First-principles data

HSE06 on r2SCAN geometries predicts that a Ga atom (with a share of the trapped electrons; neighbours O at 1.85, 1.89 and 1.95 Å; nearest metal Ga at 2.54 Å; 2.38 Å from the defect) at interstitial H (charge -1; as a hydroxyl; nearest metals Ga at 2.4 Å, In at 2.7 Å, In at 2.8 Å, Ga at 3.1 Å and Zn at 3.4 Å) in non-crystalline In–Ga–Zn oxide with [In]:[Ga]:[Zn] = 1:3:2 (remark: such values missed their lab check; a learned potential made the glass; metals trap two of the electrons, and in HSE06 such forms are almost never as stable as charge +1) has a quadrupole coupling C_Q of ⁷¹Ga of -20.7 MHz and a field-gradient asymmetry η of 0.53.